Computed values

Re on Y's site in rhombohedral YOF (space group R-3m) was studied in r2SCAN, where its Q_Bader(Re), q = +4 equals 3.12 e, its Q_Bader(Re), q = +3 equals 2.85 e, its Q_Bader(Re), q = +2 equals 2.54 e, its Q_Bader(Re), q = -1 equals 1.24 e, its Q_Bader(Re), q = -2 equals 0.78 e and its Q_Bader(Re), q = -3 equals 0.41 e.
Within r2SCAN, Y-site Re (Re_Y) in Y3Al5O12 garnet (remark: this charge state isn't settled) is found to have a Q_Bader(Re), q = +1 of 2.14 e and a Q_Bader(Re), q = 0 of 1.71 e.